DFT results

When ZrNi$_4$ [Imma, orthorhombic] is calculated with r2SCAN meta-GGA, the ΔH$_f$ is -0.29 eV atom⁻¹.

When BaAgAu$_2$In [I$\bar{4}$m2, tetragonal] is calculated with r2SCAN meta-GGA, the number of 5s electrons per indium atom in filled states is 1.6, the centroid of the occupied In 5s PDOS (E$_F$ = 0) is -5.26 eV, the number of 5p electrons per indium atom in filled states is 2.4 and the centroid of the occupied In 5p PDOS (E$_F$ = 0) is -2.88 eV.

When ZnAlF5 [Immm] is calculated with r2SCAN meta-GGA, the crystal density is 3.87 g/cm3.

We ran r2SCAN+rVV10 on C4H13NO6P2Zn [P-1] and found that its compression modulus is 24 GPa.

When Tl$_2$MnBr$_4$Cl [P4/mmm, tetragonal] is calculated with r2SCAN+U+rVV10, the Bader partial charge averaged over Tl sites is 0.74 e, the Bader partial charge averaged over Mn sites is 1.46 e, the Bader partial charge averaged over Br sites is -0.56 e and the Bader partial charge averaged over Cl sites is -0.69 e.

When MnInAlS4 [Imma] is calculated with r2SCAN meta-GGA, the elastic modulus c$_{11}$ is 135 GPa, the elastic modulus c$_{12}$ is 43.8 GPa, the elastic modulus c$_{13}$ is 65.1 GPa, the elastic modulus c$_{22}$ is 147 GPa, the elastic modulus c$_{23}$ is 68.7 GPa and the elastic modulus c$_{33}$ is 120 GPa.

When YbLu2Po4 [P2/m] is calculated with HSE06 hybrid DFT, the calculated E$_g$^dir is 0.74 eV and the calculated band gap including spin-orbit coupling is 0.00 eV.

When C4H6O6 [P21] is calculated with r2SCAN+rVV10, the distance between the nearest hydrogen and oxygen atoms is 0.98 Å, the distance between the nearest carbon and hydrogen atoms is 1.09 Å and the distance between the nearest carbon and oxygen atoms is 1.22 Å.

We ran r2SCAN meta-GGA on Ce2CoGe [P21/m] and found that its Co-site V$_{zz}$ is 15.2 ×10²¹ V/m², its Co-site field-gradient asymmetry parameter is 0.31, its abs(C$_Q$) for Co is 155 MHz, its highest nuclear quadrupole resonance frequency of cobalt is 32.8 MHz, its Ge-site V$_{zz}$ is 2.71 ×10²¹ V/m² and its Ge-site field-gradient asymmetry parameter is 0.01.

We ran r2SCAN shifted to the HSE06 gap on Ba$_3$HfTa$_4$O$_{15}$ [Pc, monoclinic] and found that its static index of refraction (electronic only) is 2.08, its optical dielectric constant is 4.32, its index of refraction at 589 nm is 2.13, its zero-frequency electronic birefringence Δn(0) is 0.030, its birefringence at 589 nm is 0.036 and its Abbe number (ν$_d$) is 30.

When CuPt3O6 [Cmmm] is calculated with r2SCAN+U, the hyperbolic bandwidth is 0.41 eV and the average interband dielectric loss factor ε″ over the 800–2500 nm band is 1.3.

We ran HSE06 hybrid DFT on V$_2$MoSiO$_6$ [P1, triclinic] and found that its calculated E$_g$^dir is 1.93 eV.

We ran r2SCAN meta-GGA on Sr10Cu5W4MoO30 [I4/m] and found that its cell volume per atom is 12.4 Å³ per atom.

When PbCd$_2$ZnF$_8$ [P2/m, monoclinic] is calculated with r2SCAN meta-GGA, the Pb-site V$_{zz}$ is 17.5 ×10²¹ V/m², the Pb-site field-gradient asymmetry parameter is 0.13, the Cd-site V$_{zz}$ is 5.71 ×10²¹ V/m², the Cd-site field-gradient asymmetry parameter is 0.14, the Zn-site V$_{zz}$ is 1.44 ×10²¹ V/m² and the Zn-site field-gradient asymmetry parameter is 0.53.

When C$_{16}$H$_{15}$NO$_5$S [P$\bar{1}$, triclinic] is calculated with r2SCAN + SOC, the valence-band spin splitting is 0.00 meV, the coefficient α of the SOC-induced valence-band spin splitting is 0.00 eV Å, the energy separation of the spin-split conduction bands is 0.00 meV and the SOC-induced spin-splitting parameter α (conduction band) is 0.00 eV Å.

When LaCu$_8$Zn$_4$ [I4/mmm, tetragonal] is calculated with r2SCAN meta-GGA, the La-site V$_{zz}$ is 5.26 ×10²¹ V/m², the La-site field-gradient asymmetry parameter is 0.00, the abs(C$_Q$) for La is 26.2 MHz, the highest nuclear quadrupole resonance frequency of lanthanum is 5.61 MHz, the Zn-site V$_{zz}$ is -1.47 ×10²¹ V/m² and the Zn-site field-gradient asymmetry parameter is 0.40.

We ran r2SCAN meta-GGA on Sc$_4$AuIn$_3$ [P4/mmm, tetragonal] (remark: metallic, and in good metals electrons carry most of the heat) and found that its electronic thermal conductivity at 300 K from the Wiedemann–Franz law (PBEsol) is 18 W m⁻¹ K⁻¹, its B/G ratio is 2.45, its longitudinal wave velocity is 4.15 km s⁻¹, its shear-wave speed c$_s$ is 2.13 km s⁻¹, its average sound velocity is 2.39 km s⁻¹, its Debye temperature is 255 K and its minimum lattice thermal conductivity is 0.60 W m⁻¹ K⁻¹.

We ran HSE06 hybrid DFT on Ba$_2$CaGaTe$_5$ [Cmc2$_1$, orthorhombic] and found that its calculated E$_g$^dir is 0.68 eV.

We ran r2SCAN meta-GGA on AgV$_4$S$_8$ [C2/m, monoclinic] and found that its Ag-site V$_{zz}$ is -5.11 ×10²¹ V/m² and its Ag-site field-gradient asymmetry parameter is 0.90.

When HfTi2Ir [Immm] is calculated with r2SCAN meta-GGA, the compression modulus is 156 GPa.

We ran r2SCAN meta-GGA on Pd3Tl2S2 [R-3m] and found that its cell volume per atom is 20.2 Å³ per atom.

We ran r2SCAN meta-GGA on Fr$_2$RbCmF$_6$ [Fm$\bar{3}$m, cubic] and found that its shortest Cm–F bond length is 2.27 Å, its distance between the nearest rubidium and fluorine atoms is 2.67 Å and its distance between the nearest francium and fluorine atoms is 3.50 Å.

We ran r2SCAN meta-GGA on Zr$_2$MnIr$_4$Si$_3$ [P$\bar{4}$m2, tetragonal] and found that its cell volume per atom is 15.8 Å³ per atom.

When CsCeReN4 [P21/m, #11] is calculated with r2SCAN shifted to the HSE06 gap, the index of refraction at 589 nm for light polarized perpendicular to the ab-plane is 2.32, the n (E ∥ b, λ = 589 nm) is 2.74 and the n$_a$(589 nm) is 3.09.

We ran r2SCAN meta-GGA on Ti$_3$Ga [I4/mmm, tetragonal] and found that its unscreened plasma energy of the conduction electrons is 2.49 eV, its lowest plasmon energy ħω_pl is 16.55 eV, its opaque-surface solar absorptance α$_{sol}$ is 42 %, its fraction of daylight transmitted by a 10-nm-thick film is 18 % and its average interband dielectric loss factor ε″ over the 800–2500 nm band is 39.

When LaHf$_2$CuP$_4$ [Cmcm, orthorhombic] is calculated with r2SCAN meta-GGA, the calculated E$_g$ is 0.00 eV.

When ScPd$_6$In$_5$ [Cmmm, orthorhombic] is calculated with r2SCAN meta-GGA, the number of 5p electrons per indium atom in filled states is 2.2 and the centroid of the occupied In 5p PDOS (E$_F$ = 0) is -3.67 eV.

When K$_2$Sr(SeO$_4$)$_2$ [R$\bar{3}$m, rhombohedral] is calculated with r2SCAN meta-GGA, the K-site V$_{zz}$ is -1.29 ×10²¹ V/m², the K-site field-gradient asymmetry parameter is 0.00, the abs(C$_Q$) for K is 1.88 MHz, the highest nuclear quadrupole resonance frequency of potassium is 0.938 MHz, the Sr-site V$_{zz}$ is -9.08 ×10²¹ V/m² and the Sr-site field-gradient asymmetry parameter is 0.00.

When (NH$_4$)$_2$Zn(H$_2$P$_2$O$_7$)$_2$·2H$_2$O [P$\bar{1}$, triclinic] is calculated with r2SCAN+rVV10, the electron effective mass at 15° from [011] is 0.48 m0, the electron effective mass at 24° from the normal to the bc plane is 0.51 m0 and the electron effective mass at 23° from [1$\bar{1}$1] is 0.53 m0.

When BaRhIn [Pnma] is calculated with r2SCAN meta-GGA, the interband imaginary permittivity ε″ at 0.5 eV is 44, the interband imaginary permittivity ε″ at 0.75 eV is 34, the interband imaginary permittivity ε″ at 1 eV is 27, the interband imaginary permittivity ε″ at 1.25 eV is 23, the interband imaginary permittivity ε″ at 1.5 eV is 26 and the interband imaginary permittivity ε″ at 2 eV is 20.

We ran r2SCAN shifted to the HSE06 gap on Rb$_2$Mo$_3$O$_{10}$ (rubidium trimolybdate) [C2/c, monoclinic] and found that its direct optical absorption onset E$_{onset}$ at 1 μm⁻¹ is 4.99 eV, its calculated absorption onset relative to the band gap is 0.08 eV, its direct optical absorption onset E$_{onset}$ at 10 μm⁻¹ is 5.14 eV, its linear absorption coefficient (direct transitions, 589 nm) is 0.00 per μm and its ideal solar cell efficiency η (thickness L = 0.5 μm, direct absorption) is 0.0 %.

We ran r2SCAN+U on Na3WF7 [Cm] and found that its electron effective mass at 7° from the normal to the bc plane is 5.3 m0, its conduction-band effective mass along b is 6.3 m0 and its m$_e$* (7° from [001]) is 14 m0.